| Formula | Space group | Case | Functional | Remark | Result | experimental value |
|---|---|---|---|---|---|---|
| SiC2 | P41212 | - | a calculation of effective masses (r2SCAN on HSE06's structure, without spin-orbit coupling) | - | magnitude of the exchange splitting of the conduction band edge 0.00 eV; CB to CB+1 separation ΔE at the CBM k-point 0.56 eV; smallest energy separation to the next band among states near the valence band maximum 0.98 eV; effective hole mass mh* along the direction of smallest mass 0.41 mₑ; effective hole mass mh* along the direction of largest mass 0.71 mₑ; energy separation between the VBM and the opposite-spin valence band edge 0.00 eV | - |
| As10 Cs3 Ga13 | R-3 | - | r2SCAN+rVV10 | - | incompressibility 56 GPa | - |
| MnFe3 | P4/mmm | - | r2SCAN | - | formation energy 0.08 eV atom⁻¹ | - |
| Ge2 Ni2 Tb1 | I4/mmm | - | r2SCAN | 4f moments left out | net spin moment 0.00 μB per atom | - |
| Li1 Ni1 Sn1 | P63/mmc | (10-12) face | r2SCAN | - | H2 adsorption energy ΔE_ads in the molecular state from r2SCAN -0.33 eV | - |
| Ni23 O24 Ru1 | P-3m1 | - | r2SCAN+U | - | incompressibility 214 GPa | - |
| As4 Be2 Si1 Sn1 | Pc | - | HSE06 | - | calculated smallest direct band-gap energy Eg,dir 1.39 eV; calculated band-gap energy (incl. SOC) 1.08 eV | - |
| Al2 Li1 Rh1 | Fm-3m | (110) face | r2SCAN | - | workfunction 4.22 eV | - |
| Na1 S3 Y2 | P-3m1 | - | r2SCAN | - | formation energy -2.18 eV atom⁻¹ | - |
| Cd1 Ga4 S4 Se4 Zn1 | P-42m | - | r2SCAN | - | net spin moment 0.00 μB per atom | - |
| Ba4Sr5B6N12 | P-43m | (100) surface | r2SCAN | perhaps lowered by a distortion | surface energy per unit area 0.93 J/m^2 | - |
| Al1 Ba1 La5 O2 Sn1 | P4/mmm | - | PBEsol | - | incompressibility 68 GPa | - |
| Li1 S2 Sb1 | C2/m | - | HSE06 | - | calculated smallest direct band-gap energy Eg,dir 2.32 eV | - |
| Hf1 Os1 Sn1 Ta1 | P4/nmm | - | r2SCAN | - | density 14.21 g/cc; E_compound − E_competing phases 133 meV per atom; cohesion energy 6.74 eV atom⁻¹; density of states at the Fermi level 0.47 per eV per atom | - |
| Cs1 P2 Rb1 Sn2 | P3m1 | - | DD-RSH-CAM with spin-orbit coupling | - | calculated minimum direct energy gap less the fundamental gap with the dielectric-dependent range-separated hybrid DD-RSH-CAM 0.00 eV | - |
| As1 Ca1 Ge16 Mg15 N31 | P1 | - | HSE06 | - | calculated energy band gap 3.08 eV | - |
| Pd2Hg2Al | Cmmm | (010) surface | r2SCAN | - | workfunction 4.35 eV | - |
| F3 N3 S3 | R-3 | - | r2SCAN+rVV10 | - | G-modulus 8 GPa; Young's modulus of elasticity 21 GPa | - |
| Br1 C3 Nb9 P5 S1 | P3m1 | (0001) face | r2SCAN+D4 | - | surface energy per unit area 0.23 J/m^2 | - |
| Cl1 H1 S4 Zn4 | Pmn21 | (010) face | r2SCAN+rVV10 | - | semilocal IP 7.66 eV; electron affinity χ from a semilocal functional 5.17 eV | - |
| forsterite (Mg2SiO4) | - | - | TASK | - | calculated direct–fundamental bandgap difference (TASK) 0.00 eV | - |
| Ge3 La2 Li2 | Cmcm | - | r2SCAN | - | density 5.56 g/cc; E_compound − E_competing phases -10 meV per atom; cohesion energy 4.05 eV atom⁻¹; density of states at the Fermi level 0.16 per eV per atom | - |
| Nb3 Ni17 Sb2 Ta2 Tl1 | P4/mmm | - | r2SCAN | - | G-modulus 52 GPa; Young's modulus of elasticity 135 GPa | - |
| Ni2Sn5 | I4/mmm | - | r2SCAN | - | cell volume per atom 21.4 Å3/atom | - |
| Ga1 S2 | P-4m2 | - | optB86b-vdW | - | cell volume per atom 22.8 Å3/atom | - |
| In2 Pb1 S4 | Pnma | (301) face | r2SCAN+rVV10 | - | surface energy per unit area 0.63 J/m^2 | - |
| O4 Ru1 | C2/c | - | HSE06 | - | calculated smallest direct band-gap energy Eg,dir 3.72 eV; calculated band-gap energy (incl. SOC) 3.67 eV | - |
| O1 Sc2 Si1 Sn1 Tb2 | C2/m | - | r2SCAN | - | density 6.49 g/cc; E_compound − E_competing phases 2 meV per atom; density of states at the Fermi level 0.48 per eV per atom | - |
| Ge1 Hf3 O8 | I-42m | - | r2SCAN | - | density 9.43 g/cc; E_compound − E_competing phases 12 meV per atom; cohesion energy 7.11 eV atom⁻¹ | - |
| Cd14 Sn1 Te16 | Cm | - | r2SCAN+rVV10 | - | G-modulus 13 GPa; Young's modulus of elasticity 35 GPa | - |
| claudetite II (As2O3) | - | spin-restricted | r2SCAN | - | calculated energy band gap 4.35 eV | As2O3 (monoclinic, P21/c): band gap 4.0 eV |
| AuHg2 | P63/mmc | (10-11) surface | r2SCAN+rVV10 | perhaps lowered by a distortion | surface energy per unit area 0.45 J/m^2 | - |